Simulation summary

* LaNiAs [P6_3/mmc, No. 194]: HSE06 with spin-orbit coupling narrowing of HSE06's band gap by spin-orbit coupling 0.00 eV
* Pb6Se5 [C2/m, No. 12]: HSE06 with spin-orbit coupling narrowing of HSE06's band gap by spin-orbit coupling 0.00 eV
* ZrSbH [P4/nmm, No. 129]: HSE06 with spin-orbit coupling narrowing of HSE06's band gap by spin-orbit coupling 0.00 eV
* laitakarite (Bi4Se3): HSE06 with spin-orbit coupling narrowing of HSE06's band gap by spin-orbit coupling 0.00 eV
* SrPd2Bi2 [P21/m]: HSE06 with spin-orbit coupling narrowing of HSE06's band gap by spin-orbit coupling 0.00 eV
* CdSn2As2 [I4_1/amd, No. 141]: HSE06 with spin-orbit coupling narrowing of HSE06's band gap by spin-orbit coupling 0.00 eV
* rhombohedral Sb2Te3 [R-3m]: HSE06 with spin-orbit coupling narrowing of HSE06's band gap by spin-orbit coupling 0.43 eV
* Rb2In7Bi [P4mm, No. 99]: HSE06 with spin-orbit coupling narrowing of HSE06's band gap by spin-orbit coupling 0.00 eV